r2SCAN ΔSCF on r2SCAN+rVV10 geometries run on clean NiAl(110) surface, surface Al atom (bonded to 6 Ni and 2 Al, and to N of the adsorbate; 0.3 Å above the adsorbate-free surface's top heavy atom; one of 2 alike) beside intact adsorbed SiMe2(NMe2)2, coverage 1.08 per nm² (remark: its lab check passed, but had no case like this; its calibration, in a metal, may not carry over) finished: Al 2p3/2 binding energy (referenced to the Fermi level, calibrated to one measured line) = 72.67 eV
r2SCAN ΔSCF on r2SCAN+rVV10 geometries run on clean amorphous Al2O3, surface Al atom (bonded to 4 O; 2.4 Å below the adsorbate-free surface's top heavy atom) beside reacted SiCl4 (split into Cl2Si (on O) and 2 × Cl (on Al)), coverage 0.90 per nm² (remark: its lab check passed, but had no case like this; one small patch, and a learned potential made the glass; its calibration, in a metal, may not carry over; other products may be lower) finished: Al 2p3/2 core ionization energy (relative to the vacuum level of the surface with no adsorbate, calibrated using one experimental peak) = 80.64 eV